Within r2SCAN+U+rVV10 shifted to the HSE06 gap, RbCo2ScCl8 (space group C2/m) is found to have a refractive index at 589 nm (along b) of 1.77, a refractive index at 589 nm (at 35° from a) of 1.78 and a refractive index at 589 nm (at 25° from c) of 1.81.
Within r2SCAN shifted to the HSE06 gap, Gd₄Si₃S₁₂ (space group P2₁/c, No. 14) is found to have a refractive index at 589 nm (along b) of 2.37, a refractive index at 589 nm (at 39° from a) of 2.37 and a refractive index at 589 nm (at 18° from c) of 2.40.
ScNb(PO₄)₂(SO₄) (space group Cc, No. 9) was studied in r2SCAN shifted to the HSE06 gap, where its refractive index at 589 nm (at 7° from c) equals 1.75, its refractive index at 589 nm (along b) equals 1.76 and its refractive index at 589 nm (nearly perpendicular to the bc plane) equals 1.78.
Within r2SCAN shifted to the HSE06 gap, CaGaAlS4 (space group Cmcm) is found to have a refractive index at 589 nm (along a) of 2.17, a refractive index at 589 nm (along b) of 2.25 and a refractive index at 589 nm (along c) of 2.24.